DFT results

We ran r²SCAN+U+rVV10 on the (100) surface of monoclinic CoC2O4·2H2O (outermost layer H, subsurface O) and found that its surface energy is 0.30 J/m2.